Computed values

According to r2SCANh, YAgTe2 (P-421m) has a calculated bandgap of 1.6 eV.

According to HSE06, Mg3Cu4TeO8 (R-3m, no. 166) has an atomic volume of 12 Å3/atom.